Q: What does HSE give for B3AlP3As (space group Amm2) (at 3 GPa)?
A: The lowest Γ-point phonon frequency excluding acoustic modes (imaginary reported as negative) is 66.39 cm-1.

Task: estimate the GGA-PBEsol result for PNO (space group P32).
Answer: V/N 11 Å3/atom

Task: estimate the r²SCAN result for PdNiNb2Hf2 (space group P4mm).
Answer: V/N 17 Å3/atom

Q: What does PET-OMat-S (machine-learned potential) give for ordered ZnS0.75Te0.25 (space group P-4m2)?
A: The V/N is 22 Å3/atom.